First-principles data

HISS run on orthorhombic SnAg6Ca3Si5 (space group #42) (remark: doubtful: it includes the strain energy of another functional's geometry) finished: energy of mixing from CaAg2Si2 and CaAg2Sn2 in the I4/mmm structure = 16.05 meV/atom